Simulation summary

At the HSE06 level, Ru7Si2O12 (C2/c) (on the lattice of Fe7Si2O12) shows a magnetic moment of 0.24 μB per atom.

At the HSE06 level, Fe3 Ni2 (P4/mmm) (-0.8% uniaxial deformation along [100]) shows a magnetic moment of 2.08 μB per atom. When unstrained Fe0.6Ni0.4 (alloy, Fm-3m) is measured, the saturation moment per atom is 1.82 μB.

According to HSEsol, Cu1 Ge2 Mn1 Sr1 (I-4m2) (+1% uniaxial deformation along [001]) has a magnetic moment of 0.83 μB per atom.

At the EV93 level, Fe1 Mn1 Ni5 Pt1 (P4/mmm) shows a magnetic moment of 1.25 μB per atom.

According to HSEsol, MnRh5Cu2 (I4/mmm) (+1.6% biaxial strain in the (100) plane) has a magnetic moment of 0.40 μB per atom.

At the r2SCAN level, Cd2 Fe3 Ti1 (P4/mmm) (remark: doubtful) shows a magnetic moment of 1.13 μB per atom.

At the PBEsol level, Fe1 Pd4 Ta1 (Cmmm) shows a magnetic moment of 0.00 μB per atom.

At the HSE06 level, Cr1 Fr1 Te2 (R-3m) shows a magnetic moment of 0.75 μB per atom.

At the PBEsol level, Ga1 Ni2 O6 Sb1 (R3) shows a magnetic moment of 0.00 μB per atom.

At the AM05 level, Co3 Ni2 Ru1 Ta2 (Cmmm) shows a magnetic moment of 0.26 μB per atom.

According to PBEsol+SOC, Cu3Au-type PtNi3 (under biaxial strain of +2% in the (111) plane, other dimensions fixed) has a magnetic moment of 0.57 μB per atom. In the lab, unstrained PtNi3 (Cu3Au type, Pm-3m) shows a saturation moment per atom of 0.415 μB (0 K, ordered state).

At the PBEsol level, Fe2 Pb3 Rh8 Sn1 Zn2 (I4/mmm) (-0.8% uniaxial deformation along [001]) shows a magnetic moment of 0.50 μB per atom.